r2SCAN predicts that a neutral gallium-site vacancy (site 1 of 2) in tetragonal MnRh4NiGa2 (P4/mmm) (32-atom cell) has a density of electronic states g(E) within roughly 0.4 eV on either side of the Fermi level of 0.597 states/eV per atom, an electron spin polarization in an energy window around EF of 20.67 %, a total spin magnetic moment of the cell of 26.87 Bohr magnetons and a highest spin magnetic moment among all atomic sites of 3.909 Bohr magnetons.
HSE06 predicts that a two-dimensional crystal of monoclinic NbW2S3Te3 (Cm) (3 layers) (remark: doubtful) has a workfunction of 5.06 eV.